Simulation summary

PET-OMAD-S+D3(BJ) (machine-learned potential) run on InAgCl4 (No. 12), (100) biaxial strain, ε_∥ = +1.5%, ε_⊥ = 0 finished: strain energy = 2.392 meV atom⁻¹, avg. in-plane stress (+ = tension) = 1.032 GPa
rigid-ion Morse (force field) run on Ti2SrBaO6 (No. 8), biaxially strained by -1.6% in the (010) plane (remark: doubtful) finished: strain energy = 7.177 meV atom⁻¹, avg. in-plane stress (+ = tension) = -5.925 GPa